When Be5BO5N (#156) is calculated with DFT-r2SCAN, the volume is 6.7 Å³/atom.
When ScTaO3S (#47) is calculated with r2SCAN+rVV10, the density is 6.09 g/cm³, the energy above competing phases is 191 meV/atom, the cohesive energy is 6.87 eV/atom and the states at Fermi level is 0.00 per eV per atom.
When Cr2CoGa (P4/mmm) is calculated with DFT-r2SCAN, the density is 7.67 g/cm³, the energy above competing phases is 92 meV/atom, the cohesive energy is 3.64 eV/atom and the states at Fermi level is 0.39 per eV per atom.
When LuNbO3 (Immm) is calculated with DFT-r2SCAN, the volume is 12.2 Å³/atom.
When Y2AgIn2 (#8) is calculated with DFT-r2SCAN, the density is 6.70 g/cm³, the energy above competing phases is 12 meV/atom, the cohesive energy is 3.73 eV/atom and the states at Fermi level is 0.48 per eV per atom.
We ran r2SCAN+rVV10 on LaNiSb2 (#129) and found that its density is 7.54 g/cm³, its cohesive energy is 4.54 eV/atom and its states at Fermi level is 0.649 per eV per atom.
When Sr2TaMoO6 (#87) is calculated with DFT-r2SCAN, the formation energy is -2.98 eV/atom.
When La2Pd3Cu2 (#63) is calculated with DFT-r2SCAN, the formation energy is -0.58 eV/atom.
When ZnHfRuO6 (#113) is calculated with DFT-r2SCAN, the formation energy is -1.95 eV/atom.
We ran DFT-r2SCAN on the (10-10) surface of Hf3O (#167) and found that its work function is 3.20 eV.
When NbBO4 (I41/amd) is calculated with DFT-r2SCAN, the net magnetic moment is 0.00 μB/atom.
When CoNi2Ge2 (#62) is calculated with DFT-r2SCAN, the largest atomic moment is 0.70 μB, the magnetisation is 0.04 T and the size of the spin polarisation at Fermi level is 21 %.
We ran r2SCAN+U on NiOsO3(OH) (Pm) and found that its largest atomic moment is 1.61 μB, its magnetisation is 0.15 T, its size of the spin polarisation at Fermi level is 8 % and its lead of parallel spins over the best other order is -139.6 meV per magnetic atom.
We ran r2SCAN+U on LaMo2O6 (#12) and found that its volume is 13.6 Å³/atom.
When GdIBr (#160) is calculated with r2SCAN+rVV10, the formation energy is -1.74 eV/atom.
We ran DFT-r2SCAN on the (411) surface of MnGa4 (#229) and found that its surface energy is 1.24 J/m2.
We ran DFT-r2SCAN on Cu4WO5 (P4/nmm) and found that its net magnetic moment is 0.00 μB/atom.
We ran DFT-r2SCAN on LaMgTiN3 (#33) and found that its formation energy is -1.51 eV/atom.
We ran DFT-r2SCAN on the (11-22) surface of Nb2W3Mo4 (P-3m1) and found that its work function is 3.89 eV.
When TiMo2In (#129) is calculated with DFT-r2SCAN, the volume is 17.0 Å³/atom.
We ran DFT-r2SCAN on Li2SrIn2Ge2 (#166) and found that its theoretical band gap is 0.00 eV.
When chromium phosphide (#62) is calculated with DFT-r2SCAN, the shear modulus is 93 GPa and the Young's modulus is 205 GPa.
When Cu2HgO3 (#15) is calculated with DFT-r2SCAN, the density is 8.56 g/cm³ and the cohesive energy is 3.40 eV/atom.
We ran r2SCAN+U on BaYNiO4 (#11) and found that its formation energy is -2.54 eV/atom.
We ran DFT-r2SCAN on SrMo2O6 (C2/m) and found that its volume is 14.0 Å³/atom.
We ran r2SCAN with spin-orbit coupling on LiTaNb2N4 (#51) and found that its inversion energy by r2SCAN (negative if inverted) is -0.93 eV.
In the lab, CdIn2S4 (Fd-3m) shows a band gap of 2.3 eV (spinel). We ran DFT-HSE06 on cadmoindite (cadmium indium sulfide) and found that its theoretical band gap is 2.21 eV.
We ran DFT-r2SCAN on C15 ScIr2 and found that its shear modulus is 107 GPa and its Young's modulus is 279 GPa.
We ran r2SCAN+U on Bi2FeO5 (Pmc21) (remark: the magnetic order is undecided) and found that its largest atomic moment is 3.56 μB, its magnetisation is 0.22 T, its size of the spin polarisation at Fermi level is 37 % and its lead of parallel spins over the best other order is -2 meV per magnetic atom.
When Li2Mn2GeO5 (#36) is calculated with DFT-r2SCAN, the largest atomic moment is 3.85 μB, the magnetisation is 0.00 T and the lead of parallel spins over the best other order is -154 meV per magnetic atom.
When Nb5N6 (#193) is calculated with DFT-r2SCAN, the net magnetic moment is 0.00 μB/atom.
We ran DFT-r2SCAN on TaCoB2 (Cmcm) and found that its density is 11.61 g/cm³, its cohesive energy is 6.87 eV/atom and its states at Fermi level is 0.263 per eV per atom.